{"compound": "wurtzite CdS", "space_group": "P63mc", "system": "electrons", "method": "r²SCAN with spin–orbit coupling", "S (300 K, doping 1e+18 cm⁻³) [uV/K]": -263, "S (300 K, doping 1e+19 cm⁻³) [uV/K]": -100, "S (300 K, doping 1e+20 cm⁻³) [uV/K]": -27}